When the Σ17(410)[001] symmetric tilt grain boundary of fcc aluminum is calculated with DFT-r2SCAN, the distance from the centre of the largest interstitial void to the nearest atomic nucleus is 2.30 Å.
When the Zn–vacancy pair (Zn_Si–V_Si) in diamond cubic Si (charge -2, spin 1, about C3v symmetry) is calculated with DFT-HSE06 (remark: such values missed their lab check; not corrected for spin contamination), the axial ZFS DSS from the spin-spin interaction alone is 664 MHz and the magnitude of the spin-spin contribution to the fine-structure parameter E is 0.00 MHz.